According to LDA on r2SCAN+rVV10 geometries, an unsupported ultrathin film of rutile-phase TiO2 (P42/mnm) consisting of 4 cation planes parallel to (110) (2×1 cell, with 2 × (O replaced by 2 F) on each face per 38 Å² cell) (remark: not checked against measurements; these methods wrongly put other TiO2 phases below rutile) has an energy relative to the bulk rutile (P42/mnm) phase and free HF and H2O at 0 K of -129.3 meV per cation.